First-principles data

α-cristobalite SiO$_2$(101) surface with 4.9 single silanol groups per nm², band of the antisymmetric deformation of CH3 bonded to C (mixed with the scissor of CH2 bonded to C and N; 13 modes per cell) at the reacting site after the step O-H* + Hf(NEt2)4 → O-Hf(NEt2)3* + HNEt2, A$_{cell}$ = 1.6 nm²; DFT-PBEsol (remark: not checked against measurements; the product may have lower forms); IR intensity per cell with the field normal to the surface: 18 km/mol